Computed values

Calculations on CuPt(100) surface [C2/m] (14.6 Å slab) with r²SCAN yield a work function of 4.76 eV.
Calculations on Mo substituting for Fe in Fe2Ni [I4/mmm] (under -2% of biaxial strain in the (001) plane, 1 in 18) with GGA-PBE (remark: doubtful) yield a density of states within about 0.4 eV of the Fermi level of 0.842 states/eV per atom, a spin polarisation near the Fermi level of -12.64 %, a net spin moment of the cell of 43.78 μB and a largest spin moment on one atom of 2.504 μB.
Calculations on neutral Vac_O (site 5 of 10) in kyanite (Al2O5Si) (vs. pure elements, 32 atoms/cell) with GGA-PBEsol yield a formation energy of 6.90 eV.
Calculations on CoRh(10-10) surface [R-3m] (6.1 Å slab) with GGA-PBE yield a magnetic moment of 1.35 μB/atom.
Calculations on N_O (site 1 of 4) in ordered Hf0.5Ti0.5O2 [P21/m] (sublattice concentration 1/16) with r2SCAN+rVV10 yield a net spin moment of the cell of 1 μB and a largest spin moment on one atom of 0.616 μB.
Calculations on ordered NiSi0.75Ge0.25 [Pm] with GGA-PBEsol (remark: doubtful: it includes the strain energy of another functional's geometry) yield a formation energy of -0.52 eV/atom.
With rev-vdW-DF2, we obtain for a free-standing 2D crystal of Bi2MnTe4 [R-3m] (thickness 1 layer) an electron affinity of 4.30 eV.
With r2SCAN+SOC, we obtain for Si2TaTi [P-6m2] a density of states within about 0.4 eV of the Fermi level of 0.456 states/eV per atom.
With PBEsol0, we obtain for the (001) surface of MoCr2Ge6 [C222] (6.7 Å film) (remark: doubtful) a work function of 4.22 eV.
With r²SCAN, we obtain for neutral Ge_i in dicalcium germanide [I4/mmm] ((001) biaxial strain ε = +1.5%, 24-atom cell, Ca-rich limit) (remark: doubtful: it includes the strain energy of another functional's geometry) a formation energy of 2.70 eV.
With mBJ, we obtain for aluminum trifluoride [Pm-3m] a calculated widest gap near the Fermi level of 11.61 eV and a calculated gap between filled and empty levels of 11.61 eV. In the lab, AlF3 (R-3c) shows a band gap of 11.0 eV (approximate value).
Calculations on Bi_S (next to 3 Cd and 1 Mg) in ordered Mg0.5Cd0.5S [R3m] (sublattice concentration 1/14) with GGA-PBE yield a calculated widest gap near the Fermi level of 0.811 eV and a calculated gap between filled and empty levels of 0.000 eV.